Calculated properties

Within r²SCAN+rVV10, one H2 molecule on free-standing monolayer h-BN with a four-atom hole (one N and its three neighbours) whose 6 rim atoms are replaced by O (at the transition state for passing through) is found to have a Δr_O, mean in-plane displacement of the nearest O atoms away from the guest of 0.01 Å and a Δr_B, mean in-plane displacement of the nearest B atoms away from the guest of 0.01 Å.